We ran r²SCAN on the (10-10) surface of Ti3CN2 [P-3m1] (5.2 Å film) and found that its DOS within ~0.2 eV of EF is 0.442 states/eV per atom. We ran PET-OMat-S (machine-learned potential) on an In_Sr center in cubic SrF2 [Fm-3m] (1 in 8) and found that its substitution energy is 5.98 eV. We ran r2SCAN+D3(BJ) on a two-dimensional crystal of MgSn5O6 [Pmm2] (1 layer) and found that its calculated electronic band gap is 3.10 eV. When the (110) Fe5PtNi4 surface [Pmmm] (6.3 Å film) is calculated with GGA-PBE, the average nearest-neighbor distance is 2.493 Å, the slab thickness between the outermost nuclei is 4.380 Å and the shortest nearest-neighbor distance is 2.477 Å. When a neutral Ga_As center (site 2 of 6) in In3GaAl2As6 [P3m1] (36-atom cell) is calculated with PBEsol+D3(BJ) (remark: doubtful: the moment doesn't fit the electron count, so bands are partly filled on this k-mesh), the M_tot per cell is 0.556 μB and the largest local spin magnetic moment μ_spin is 0.060 μB. When the (11-20) surface of Co2PdNi [R-3m] (5.1 Å film) is calculated with MACE-MPA-0 (machine-learned potential), the surface formation energy is 1.99 J m-2. Experiment gives In2O3 (Ia-3) an ionisation energy of 8.15 eV. When the (0001) rhombohedral In2O3 surface (12.3 Å film) is calculated with GGA-PBE, the ionization energy is 6.24 eV. When CsKMnH6 [F-43m] is calculated with GGA-PBE, the calculated maximum gap around the Fermi energy is 2.560 eV and the calculated occupied-unoccupied gap is 2.560 eV. When a slab model of the (110) surface of Sn (about 10 Å thick, with Ge for the outermost Sn) is calculated with GGA-PBEsol, the electron work function is 4.61 eV. We ran GGA-PBE on the (100) surface of WGeSi [Cmmm] (9.3 Å film) and found that its DOS within ~0.2 eV of EF is 0.554 states/eV per atom. When a two-dimensional crystal of InSb3Se3TeS2 is calculated with rev-vdW-DF2 (remark: doubtful: it includes the strain energy of another functional's geometry), the mixing enthalpy ΔH_mix with respect to InSb3Se3Te3 and InSb3Se3S3 in the same 2D structure is 28.75 meV atom⁻¹. When a slab model of the (110) surface of InP (about 8 Å thick, with As for the outermost P) is calculated with PBE+D4, the calculated min. direct gap is 1.139 eV.